trigonal Ga2AlP2As in P3m1 by GFN1-xTB (tight binding) => bulk modulus 60 GPa
tetragonal CuRu3 in P4/mmm by DFT-PBEsol => bulk modulus 280 GPa
tetragonal Mg2AgAu in P4/mmm by PET-OMAD-S (machine-learned potential) => bulk modulus 77 GPa
MgPb3S4 in Pm-3m by MACE-MPA-0 (machine-learned potential) => bulk modulus 53 GPa
tetragonal Al3BN2P2 in P-4m2, uniaxial strain ε = +0.8% along [001] by DFT-PBEsol => bulk modulus 150 GPa
rock-salt lead(II) selenide in Fm-3m, at a pressure of 2 GPa by DFT-PBEsol => bulk modulus 62 GPa [lab value: PbSe (Fm-3m) at ambient pressure: bulk modulus = 50 GPa]
B2 CuPd by DFT (LDA) => bulk modulus 205 GPa
rhombohedral GaBAs2 in R3m, under biaxial strain of +1.6% in the (0001) plane by DFT-PBEsol => bulk modulus 83 GPa